## Hf4TeS3H4Br4 (space group R3m)
optPBE-vdW results
volume: 20 Å³ per atom

## GdAuSn (space group P6₃mc)
MACE-MPA-0 (machine-learned potential) results
volume: 24 Å³ per atom

## Ti2WCr3 (space group P4/mmm)
r2SCAN results
volume: 14 Å³ per atom

## La₃Pt₃Ni (space group Imm2)
r2SCAN results
volume: 24 Å³ per atom